With r2SCAN meta-GGA, we obtain for a rhombohedral CdAlSbTe(01-15) slab (No. 160) (remark: may be polar) a specific surface energy of 0.56 J/m2. Calculations on the (010) surface of La2GaSe (Cmcm) with r2SCAN meta-GGA yield a specific surface energy of 0.57 J/m2. With r2SCAN meta-GGA, we obtain for an orthorhombic Co7Ir3(111) slab (No. 38) a specific surface energy of 2.52 J/m2. Calculations on a tetragonal ordered FeGa0.25Al0.75(101) slab (No. 139) with r2SCAN meta-GGA yield a specific surface energy of 1.68 J/m2.